[DFT-HSE06] Zn vacancy near the buried interface between amorphous HfO2 (top) and amorphous InGaZn4O7 (bottom), 2.2 Å into the amorphous InGaZn4O7 from interface 1 (remark: one site in one model; the defect moves or rebonds away from this site; includes a wider rearrangement of the stack; a lower state of another sort isn't counted; this method missed its lab check): ε(+2/+1) − E_VBM, a-InGaZn4O7 = 1.31 eV, ε(+1/-2) − E_VBM, a-InGaZn4O7 = 1.35 eV